Crystal	Case	Functional	Shortest N_ads–In_surf bond distance [Å]
pyridine adsorbed on hydroxylated bixbyite In2O3(111), with 3.4 bridging OH per nm²	adsorbed as the whole molecule, 0.56 per square nanometre	r2SCAN+rVV10	2.45